Mn4 Mo1 V5(101) slab [P4/mmm], 11.3 Å thick by HSE => density of states within about 0.2 eV of the Fermi level 0.442 states/eV per atom
Ti2NbCu12 [I4/m] by r²SCAN => energy of formation 0.0 eV/atom
Cs2 Mn3 Te4 [Ibam] by r²SCAN (remark: not the ground state) => largest spin moment on one atom 4.589 μB
Mo1 S1 Te1 [Pmmn], 2D form, 2L by r2SCAN+D3(BJ) => cleavage energy 0.4 J/m2